DFT results

DFT-PBEsol predicts that the Zn$_{Ge}$ defect in inverse Heusler Mn$_2$CoGe in F$\bar{4}$3m (1 out of 8) (remark: doubtful) has a ΔE$_{sub}$ of 0.54 eV.